Q: What does r2SCAN give for a (1 1 3)-oriented surface of Co₈Pt₃ [C2/m]?
A: The surface energy is 1.93 J m-2.

Task: estimate the revTPSS result for CaGe [Cmcm].
Answer: net magnetization 0.00 μB/atom

Task: estimate the r2SCAN+rVV10 result for Ag₂MgSiTe₄ [I-4].
Answer: shear elastic modulus 14 GPa and Young's modulus E 37 GPa

Q: What does r2SCAN give for Er₂Os₃Ir [P6₃/mmc] (remark: 4f moments left out)?
A: The net magnetization is 0.00 μB/atom.